First-principles data

At the DFT-LDA level, ZnGeTe2 (R-3m) (remark: without LO-TO splitting) shows a maximum zone-center phonon frequency (no LO-TO splitting) of 168 cm^-1.
According to GGA-PBE, Ba1 F4 Pd1 (I4/mcm, tetragonal) (biaxially strained by -0.75% in the (110) plane) has a cell volume per atom of 18.0 Å^3/atom.